| crystal | system | method | initial length of the H–Si bond to the surface [Å] | net Bader charge of the kicked hydrogen atom prior to recoil [e] |
|---|---|---|---|---|
| HCl-modified Si(100) (0.8 HCl nm⁻² added to the bare p(2×2) buckled-dimer surface) | recoil ejection of H from the surface, H atom 0.49 Å below the topmost atom, with 1 H-Si bond to the surface, recoil along the outward surface normal, 1.18 nm² cell, 0 K | r²SCAN | 1.49 | -0.60 |